Formula	Space group	Case	Functional	Remark	Energy difference ΔE with respect to the R3m arrangement having 20% dissimilar-atom pairs [meV per atom]
Pb4SSe2Te	R-3m	R3m order with 40% unlike pairs	DFT-LDA	doubtful: it includes the strain energy of another functional's geometry	0.290